First-principles data

crystal, symmetry, case, theory, net spin moment [μB/atom]
TiNi3, Pm-3m, on the lattice of TiIr3, DFT (r2SCAN), 0.00
RhIrMnTa, No. 47, -, WC, 0.49